{"compound": "atomic N adsorbed on Ru(0001) precovered with 1.3 cod per nm²", "system": "1.59 nm² cell, cod: 1,5-cyclooctadiene", "method": "rev-vdW-DF2", "net Bader charge on the adsorbate [e]": -0.89, "work function change on adsorption [eV]": 0.01, "highest harmonic wavenumber of the adsorbate [cm-1]": 541}
{"compound": "HfO2", "space_group": "Pca21", "system": "C on O's site next to Ti on Hf's site, charge +1, spin 1/2, on the O site with 3 Hf at a mean 2.10 Å, about C1 symmetry, nucleus: Hf with 7 O at 2.04 to 2.42 Å, 3.23 Å from the atom with the most spin", "method": "PBEsol on HSE06 geometries", "remark": "this charge is never the stable one; the electron may be partly the host's own", "net spin on the atom (in its Voronoi cell) [electrons]": 0.009}